{"formula": "Ba3PbN", "sg": "P4/mmm", "xc": "DFT-r2SCAN", "crystallographic density Dx [g/cm3]": 6.12, "decomposition energy ΔEd (compound minus competing phases) [meV per atom]": 57, "E_coh [eV atom⁻¹]": 3.42, "electronic density of states at the Fermi level N(EF) [per eV per atom]": 0.61}
{"formula": "Ag2LiGe", "sg": "Fm-3m, #225", "xc": "DFT-r2SCAN", "crystallographic density Dx [g/cm3]": 7.62, "decomposition energy ΔEd (compound minus competing phases) [meV per atom]": 48, "E_coh [eV atom⁻¹]": 2.91, "electronic density of states at the Fermi level N(EF) [per eV per atom]": 0.24}
{"formula": "SnSbTe", "sg": "P3m1, #156", "xc": "DFT-r2SCAN", "crystallographic density Dx [g/cm3]": 6.21, "decomposition energy ΔEd (compound minus competing phases) [meV per atom]": 14, "E_coh [eV atom⁻¹]": 2.85}
{"formula": "Sn2SrCl6", "sg": "Pnma, #62", "xc": "r2SCAN+rVV10", "crystallographic density Dx [g/cm3]": 3.89, "decomposition energy ΔEd (compound minus competing phases) [meV per atom]": 11, "E_coh [eV atom⁻¹]": 3.64}